Simulation summary

La3Co3Ni3As5P in P1, middle impurity pair
functional: HSE06 hybrid DFT
density of states N(E) averaged over approximately E_F ± 0.4 eV: 0.356 states/eV per atom

TaW3Se8 in Pmm2
functional: r2SCAN+D3(BJ)
density of states N(E) averaged over approximately E_F ± 0.4 eV: 0.265 states/eV per atom

Pd7AgSe2 in I4/mmm, neutral selenium vacancy (VSe), supercell size: 30 atoms
functional: SG4
remark: doubtful: the average over energy may be far from the value at the Fermi level itself, and can even change the other way
density of states N(E) averaged over approximately E_F ± 0.4 eV: 0.668 states/eV per atom

Zr3AlCN in P-3m1, tin-on-zirconium substitution (SnZr) (next to 3 C), 1 out of 18
functional: HSEsol
density of states N(E) averaged over approximately E_F ± 0.4 eV: 0.308 states/eV per atom